Simulation summary

Within GGA-PBEsol, NaCl-type cerium antimonide (+2% biaxial strain in the (001) plane) is found to have a crystallographic density Dx of 6.835 g cm⁻³, an average nearest-neighbor distance ⟨dNN⟩ of 3.125 angstrom, a minimum first-shell coordination distance d_min of Ce of 3.125 angstrom, a distance from Ce to its farthest first-shell neighbor of 3.191 angstrom and a strain perpendicular to the (001) plane of -0.104 %.
In experiments on HgTe (coloradoite, F-43m), the density is 8.0855 g/cm³ (X-ray). Within GGA-PBEsol, mercuric telluride (P63/mmc, hexagonal) is found to have a crystallographic density Dx of 8.141 g cm⁻³, an average nearest-neighbor distance ⟨dNN⟩ of 2.809 angstrom, an a-axis lattice constant of 4.865 angstrom, a cell parameter along the c axis of 6.532 angstrom and a minimum distance from Hg to any other atom of 2.809 angstrom.